{"compound": "ilmenite NiTiO3", "space_group": "R-3", "system": "transition: Néel", "method": "r2SCAN+U fit to orders, mean field", "mean-field Néel temperature by the fit to orders [K]": 16}
{"compound": "Tc3FeO12", "space_group": "R-3c, rhombohedral", "system": "transition: Néel", "method": "r2SCAN fit to orders", "mean-field Néel temperature by the fit to orders [K]": 20, "Curie-Weiss temperature by the fit to orders [K]": -21, "magnon bandwidth by the fit to orders [meV]": 2, "magnon speed by the fit to orders [km/s]": 1.5}
{"compound": "MnCrAs", "space_group": "R-3m, rhombohedral", "system": "transition: Néel", "method": "r2SCAN fit to orders", "mean-field Néel temperature by the fit to orders [K]": 1514, "Curie-Weiss temperature by the fit to orders [K]": -1841, "magnon bandwidth by the fit to orders [meV]": 199, "magnon speed by the fit to orders [km/s]": 53.8}
{"compound": "cubic perovskite NiTlF3", "system": "transition: Néel", "method": "r2SCAN+U fit to orders, mean field", "mean-field Néel temperature by the fit to orders [K]": 224}